Calculated properties

crystal	case	theory	H–As bond length at the defect [Å]	total spin magnetic moment [μ_B]
diamond (C)	pair made of a hydrogen interstitial defect and arsenic at a substitutional site, charge 0, C3v symmetry	r2SCAN	1.436	0